Calculated properties

zinc-blende BN, vacancy–magnesium defect pair ($\mathrm{V_{N}}$–$\mathrm{Mg_{B}}$), net charge -1, electron spin 1/2, roughly Cs local symmetry
functional: PBEsol on HSE06 geometries
total net spin on boron atoms: 0.76 electrons
total net spin on magnesium atoms: 0.08 electrons
total net spin on nitrogen atoms: 0.16 electrons